Computed values

With transition-state theory on rev-vdW-DF2//r2SCAN+rVV10, we obtain for MoOCl4 adsorbed on amorphous SiO2 surface with a Si-CH3 density of 4.1 nm⁻² (surface cell area 1.45 nm²) (remark: not checked against measurements; one patch of a glass that a learned potential made; the slab may have a lower form) a Arrhenius activation energy of molecular desorption (250 °C) of 0.40 eV, a log10 of the rate constant of molecular desorption in s⁻¹ (150 °C) of 12.0 and a log10 of the rate constant of molecular desorption in s⁻¹ (250 °C) of 13.0.